Computed values

hybrid DFT (HSE06) run on near-interface O_As in an Al2O3/In0.5Ga0.5As(001) stack with an As-terminated In0.5Ga0.5As surface, IF 1, upper As-terminated (001) In0.5Ga0.5As face against Al2O3, depth 4.4 Å in In0.5Ga0.5As, NN: 2 Ga, 2 In (remark: one site in one model; shallow levels aren't counted; includes a wider rearrangement of the stack) finished: preferred charge state in the p-type limit (Fermi level at the In0.5Ga0.5As VBM) = 1 e, thermodynamically stable charge state at EF = E_CBM in In0.5Ga0.5As = -1 e